DFT results

r2SCAN+rVV10 gives the reaction Si4H10(g) → Si2H5* + Si2H5* (dissociative adsorption) at the two atoms of one dimer (bare Si and bare Si) on otherwise Cl-covered Si(001)-2×1 (2.36 nm² cell) a Si-Si distance at the transition state (a bond that the reaction forms, shorter of two) of 2.67 Å, a Si-Si distance at the transition state (a bond that the reaction forms, longer of two) of 2.83 Å, a Si-Si distance at the transition state (a bond that the reaction breaks) of 2.51 Å and a lower bound on the transition state's imaginary frequency of 94 cm-1.